HfZrTi₂O₈ [Cm, #8]
functional: hybrid DFT (HSE06)
remark: doubtful: it includes the strain energy of another functional's geometry
energy of mixing ΔE_mix (reference states: ZrTiO₄ and HfTiO₄, both in space group C2/m): -0.017 meV/atom